Calculated properties

Crystal & Case & Theory & Remark & Binding energy of occupied level 37, counted from the highest, with levels of like energy grouped [eV] & Binding energy of occupied level 38, counted from the highest, with levels of like energy grouped [eV] \\
\hline
gaseous Co(CO)2(NO)(thf) & name: dicarbonyl(nitrosyl)(tetrahydrofuran)cobalt & G0W0@ωB97X-D3(BJ)//ωB97X-D3(BJ) & not checked against measurements; spin-contaminated & 33.8 & 34.8 \\